Calculated properties

Compound; Space group; System; Method; Quadrupole coupling eQVzz/h of ²⁷Al [MHz]; Field-gradient asymmetry η; Net spin on the atom (in its Voronoi cell) [electrons]; Net s spin on the atom (in its PAW sphere) [electrons]; Net p spin on the atom (in its PAW sphere) [electrons]; Net d spin on the atom (in its PAW sphere) [electrons]
wurtzite AlN; P63mc; Li on Al's site next to interstitial H, charge 0, spin 1/2, about Cs symmetry, nucleus: Al with 4 N at 1.87 to 1.93 Å and 1 Li at 2.62 Å, 1.93 Å from the atom with the most spin; HSE06; 7.71; 0.03; 0.001; -0.003; -0.004; 0.004